| compound | space group | case | theory | remark | result |
|---|---|---|---|---|---|
| K₂ZnTe₂ | C2/c | neutral Kᵢ center, 30-atom host supercell, chemical potentials taken from the elemental phases | PBEsol | - | formation energy 0.98 eV |
| PtSi₂ | Fm3̄m | Al_Pt center, 1/16 substitution | PET-OMat-S (machine-learned potential) | - | substitutional energy 2.56 eV |
| NbSeO₅ | P1 | Sc_Nb center (6-fold site), 1/4 substitution | r²SCANh | - | theoretical largest eigenvalue gap in the neighborhood of the Fermi level 3.740 eV; theoretical HOMO-LUMO energy gap ΔEHL 3.740 eV |
| CoPt₂ | I4/mmm | (100) slab, 6.7 Å thick layer | HSE06 | doubtful: it includes the strain energy of another functional's geometry | surface energy γ 1.98 J m-2 |
| Ca₂TaPt₃Ge₄ | P4̄m2 | neutral Va_Pt center (8-fold site), 30-atom host supercell, chemical potentials taken from the elemental phases | HSE06 | doubtful: it includes the strain energy of another functional's geometry | formation energy 3.15 eV |
| Ti₂CrIr | P4/mmm | Mn_Cr center, 25% Mn-doped | mBEEF | doubtful | total spin magnetic moment of the cell 2.426 μB; highest spin magnetic moment among all atomic sites 1.441 μB |
| SnGeTe₃ | P3̄1m | freestanding sheet, 3 layers thick | LDA | - | electronic density of states near the Fermi level (within about 0.2 eV) 0.387 states/eV per atom |
| GaB₂As₂Sb | Imm2 | - | PBEsol | without LO-TO splitting | ω_max(Γ) 637 cm-1 |